Calculated properties

Compound, Space group, Theory, Remark, Hole mass (harmonic mean over directions) [m_e]
Au₃KS₂, "C2/m, monoclinic", PBE+D3, doubtful, 1.899
SeO2, P41212, optB88-vdW, -, 9.032